First-principles data

According to PBEsol on r2SCAN geometries, Co diffusion via vacancies in orthorhombic NiSi (space group Pnma) (on Ni's site, paired with a vacancy of Ni, axes b < a < c, rich limits set by the pure elements or spontaneous vacancies, ignoring other compounds) (remark: the same calculation in r2SCAN missed its lab check; diffusion in real samples may be far faster) has an activation energy of diffusion with equilibrium vacancies (Ni-rich) of 4.63 eV and an activation energy of diffusion with equilibrium vacancies (Si-rich) of 3.45 eV.
At the r²SCAN level, Cu diffusion via vacancies in hexagonal NbN (space group P-6m2) (on N's site, paired with a vacancy of N, rich limits set by the pure elements or spontaneous vacancies, ignoring other compounds) (remark: this method missed its lab check; diffusion in real samples may be far faster) shows an activation energy of diffusion with equilibrium vacancies (Nb-rich) of 4.19 eV and an activation energy of diffusion with equilibrium vacancies (N-rich) of 6.85 eV.
At the r²SCAN level, Ir diffusion via vacancies in cubic Al3Sc (space group Pm-3m) (on Al's site, paired with a vacancy of Al, rich limits set by the pure elements or spontaneous vacancies, ignoring other compounds) (remark: this method missed its lab check; diffusion in real samples may be far faster) shows an activation energy of diffusion with equilibrium vacancies (Al-rich) of 3.51 eV and an activation energy of diffusion with equilibrium vacancies (Sc-rich) of 2.85 eV.
According to r²SCAN, Ni diffusion via vacancies in cubic Rh (space group Fm-3m) (on Rh's site, paired with a vacancy of Rh) (remark: this method missed its lab check on differences between solutes) has an activation energy of diffusion with equilibrium vacancies of 3.46 eV and an activation energy of diffusion at a fixed vacancy concentration of 1.62 eV.
At the r²SCAN level, W diffusion via vacancies in cubic HfN (space group Fm-3m) (on Hf's site, paired with a vacancy of Hf, rich limits set by the pure elements or spontaneous vacancies, ignoring other compounds) (remark: this method missed its lab check; diffusion in real samples may be far faster) shows an activation energy of diffusion with equilibrium vacancies (Hf-rich) of 4.96 eV and an activation energy of diffusion with equilibrium vacancies (N-rich) of 4.07 eV.
At the RPBE on r2SCAN geometries level, Ni diffusion via vacancies in hexagonal TaN (space group P-6m2) (on Ta's site, paired with a vacancy of Ta, rich limits set by the pure elements or spontaneous vacancies, ignoring other compounds) (remark: the same calculation in r2SCAN missed its lab check; a lower path may be missing; diffusion in real samples may be far faster) shows an activation energy of diffusion with equilibrium vacancies (Ta-rich) of 5.33 eV and an activation energy of diffusion with equilibrium vacancies (N-rich) of 3.44 eV.
At the RPBE on r2SCAN geometries level, Ru diffusion via vacancies in tetragonal Ti2N (space group P4_2/mnm) (on Ti's site, paired with a vacancy of Ti, rich limits set by the pure elements or spontaneous vacancies, ignoring other compounds) (remark: the same calculation in r2SCAN missed its lab check; diffusion in real samples may be far faster) shows an activation energy of diffusion with equilibrium vacancies (Ti-rich) of 5.62 eV and an activation energy of diffusion with equilibrium vacancies (N-rich) of 3.85 eV.
At the PBEsol on r2SCAN geometries level, Al diffusion via vacancies in hexagonal VN (space group P-6m2) (on V's site, paired with a vacancy of V, rich limits set by the pure elements or spontaneous vacancies, ignoring other compounds) (remark: the same calculation in r2SCAN missed its lab check; a structure wasn't relaxed in its final electronic state; diffusion in real samples may be far faster) shows an activation energy of diffusion with equilibrium vacancies (V-rich) of 7.01 eV and an activation energy of diffusion with equilibrium vacancies (N-rich) of 4.25 eV.
According to r²SCAN, Ti diffusion via vacancies in cubic NiAl (space group Pm-3m) (on Al's site, paired with a vacancy of Al, rich limits set by the pure elements or spontaneous vacancies, ignoring other compounds) (remark: this method missed its lab check; an upper bound; diffusion in real samples may be far faster) has an activation energy of diffusion with equilibrium vacancies (Ni-rich) of 2.90 eV and an activation energy of diffusion with equilibrium vacancies (Al-rich) of 3.96 eV.
At the r²SCAN level, Co migration by the vacancy mechanism in NbC (space group Fm-3m) (on C's site, paired with a vacancy of C, rich limits set by the pure elements or spontaneous vacancies, ignoring other compounds) (remark: this method missed its lab check; diffusion in real samples may be far faster) shows an activation energy of diffusion with equilibrium vacancies (Nb-rich) of 2.34 eV and an activation energy of diffusion with equilibrium vacancies (C-rich) of 2.41 eV.
According to optB86b-vdW on r2SCAN geometries, Hf diffusion via vacancies in cubic Ir (space group Fm-3m) (on Ir's site, paired with a vacancy of Ir) (remark: the same calculation in r2SCAN missed its lab check on differences between solutes) has an activation energy of diffusion with equilibrium vacancies of 4.21 eV and an activation energy of diffusion at a fixed vacancy concentration of 2.46 eV.
At the PBEsol on r2SCAN geometries level, Fe migration by the vacancy mechanism in Cu (space group Fm-3m) (on Cu's site, paired with a vacancy of Cu) (remark: the same calculation in r2SCAN missed its lab check on differences between solutes) shows an activation energy of diffusion with equilibrium vacancies of 2.10 eV and an activation energy of diffusion at a fixed vacancy concentration of 0.85 eV.